Computed values

r2SCAN ΔSCF on r2SCAN+rVV10 geometries predicts that an N atom (in C8H24N4Ta; bonded to 2 C and Ta, and to Hf of the surface; one of 2 alike) of the adsorbed product of the step Ta(NMe2)5 → Ta(NMe2)4* + NMe2* on bare, unpassivated (-111) surface of the monoclinic polymorph of HfO2 (surface coverage 0.76 nm⁻²) (remark: its lab check passed, but had no case like this; the product may have lower forms) has a core-level N 1s binding energy (from the vacuum level of the adsorbate-free surface, calibrated to one measured line) of 403.48 eV.
PBEsol ΔSCF on r2SCAN+rVV10 geometries predicts that an N atom (in C6H18HfN3; bonded to 2 C and Hf, and to Pt of the surface) of the adsorbed product of the step Hf(NMe2)4 → Hf(NMe2)3* + NMe2* on uncovered (111) face of platinum (surface coverage 0.94 nm⁻²) (remark: its lab check passed, but had no case like this; the program warned about the relaxation's electronic state; the product may have lower forms) has a core-level N 1s binding energy (from the Fermi level, calibrated to one measured line) of 398.50 eV.
HSE06 ΔSCF on r2SCAN+rVV10 geometries predicts that an N atom (bonded to 2 H and N, and to Ga of the surface) of intact adsorbed N2H4 on bare GaAs(110) (coverage 0.74 per nm²) (remark: its lab check passed, but had no case like this) has a core-level N 1s binding energy (from the vacuum level of the adsorbate-free surface, calibrated to one measured line) of 405.82 eV.
HSE06 ΔSCF on r2SCAN+rVV10 geometries gives a surface N atom (bonded to H and 3 Si; donating an H bond to O; 2.1 Å below the adsorbate-free surface's top heavy atom) beside intact adsorbed AlCl3 on a-Si2N2O with 1.7 NH2/nm², 3.4 OH/nm² and 3.4 NH/nm² (surface coverage 0.85 nm⁻²) (remark: its lab check passed, but had no case like this; one small patch, and a learned potential made the glass; the surface is metastable, as it has a lower form; a bond of the surface opens) a core-level N 1s binding energy (from the vacuum level of the adsorbate-free surface, calibrated to one measured line) of 404.03 eV and a core-level N 1s binding-energy shift (relative to the substrate's own line) of 1.77 eV.
HSE06 ΔSCF on r2SCAN+rVV10 geometries gives an N atom (in C2H6N; bonded to 2 C, and to Ti of the surface) of reacted Hf(NMe2)4 (split into C6H18HfN3 (on O and Ti) and C2H6N (on Ti)) on bare rutile TiO2(110) (coverage 0.87 per nm²) (remark: its lab check passed, but had no case like this; other products may be lower) a core-level N 1s binding energy (from the vacuum level of the adsorbate-free surface, calibrated to one measured line) of 403.78 eV.
r2SCAN ΔSCF on r2SCAN+rVV10 geometries gives an N atom (bonded to 2 H and C, and to Ru of the surface) of intact adsorbed MeNH2 on (0001) face of ruthenium with 25% of its hcp hollows filled by oxygen in a 2×2 superstructure (surface coverage 0.99 nm⁻²) (remark: its lab check passed, but had no case like this) a core-level N 1s binding energy (from the Fermi level, calibrated to one measured line) of 399.76 eV.
PBEsol ΔSCF on r2SCAN+rVV10 geometries predicts that an N atom (in NH2; bonded to 2 H, and to In of the surface) of the adsorbed product of the step NH3 → NH2* + H* (NH3 dissociates at a bond to H) on clean InAs(110) slab (surface coverage 0.64 nm⁻²) (remark: its lab check passed, but had no case like this; the product may have lower forms) has a core-level N 1s binding energy (from the vacuum level of the adsorbate-free surface, calibrated to one measured line) of 401.53 eV.
HSE06 ΔSCF on r2SCAN+rVV10 geometries gives an N atom (in C8H26HfN4; bonded to H, 2 C and Hf) of reacted Hf(NMe2)4 (turned into C8H26HfN4 (with H2 from the slab, on O)) on surface-hydroxylated m-ZrO2(001) (7.5 OH_br/nm²) (surface coverage 0.93 nm⁻²) (remark: its lab check passed, but had no case like this; other products may be lower) a core-level N 1s binding energy (from the vacuum level of the adsorbate-free surface, calibrated to one measured line) of 405.40 eV.